Calculated properties

Compound; Case; Method; Remark; Result
Zr at the coincidence interface between Mo(110) and bilayer graphene; solute coverage of one atom per 1.12 nm², surface unit cells matched 16:22, relative rotation 6.2°, -0.1% and -2.6% strain on graphene; rev-vdW-DF2; "the same calculation in r2SCAN missed its lab check; an idealized interface, with no sites tried inside the graphene"; solute-induced change in the work of separation per solute atom in the Rice-Wang model, solute on the Mo side after fracture (negative = embrittling) 0.63 eV
Ta replacing Ti at the Si-terminated 3C-SiC(111)/C54 TiSi2(001) coincidence interface; one solute atom per 0.59 nm², matched at 3:7 surface cells, rotated by 10.7°, SiC strained by 1.6% and 1%, with a the shortest axis and c the longest; r2SCAN; "this method missed its lab check; an idealized interface, with no sites tried inside the SiC"; "Rice-Wang strengthening energy per solute atom (positive = strengthening, negative = embrittling), solute remaining on the TiSi2 surface 0.01 eV; shift in the work of separation per unit interface area due to segregation, for cleavage leaving the solute on TiSi2 0.00 J/m2"
Cu-doped Σ3 (112)[1-10] symmetric tilt grain boundary in bcc W; areal solute density 1/0.74 nm⁻²; r2SCAN; only its sign was checked against measurements; "ΔW_sep per solute atom (Rice-Wang), as-cleaved solute site, negative for embrittlement -1.00 eV; W_sep(segregated) − W_sep(clean), as-cleaved solute position -0.22 J/m2"
Sn at the Ru(0001)/TiN(111) coincidence interface with Ti-terminated TiN; 1 solute per 1.01 nm², 16:13 surface unit cell match, twist angle 13.9°, TiN strain 0.3% and 0.3%; r2SCAN; "this method missed its lab check; an idealized interface, with no sites tried inside the TiN; the conductor would break within itself first"; "Rice-Wang strengthening energy per solute atom (positive = strengthening, negative = embrittling), solute remaining on the TiN surface -0.94 eV; shift in the work of separation per unit interface area due to segregation, for cleavage leaving the solute on TiN -0.15 J/m2"